According to r2SCAN meta-GGA, Pnma Rh2Si(010) with 12.4 O atoms per nm², deposited at random and annealed (mean of 2 samples, 80 Å² surface cell) (remark: some of the deposited atoms didn't stay) has a mean Rh-O bond length between added atoms and the substrate of 2.08 Å and a mean Si-O bond length between added atoms and the substrate of 1.66 Å.
At the r2SCAN meta-GGA level, O-adsorbed fcc Rh(111), 1 O atom per simulation cell (surface area per cell: 100 Å²) shows a mean Rh-O bond length between added atoms and the substrate of 1.98 Å.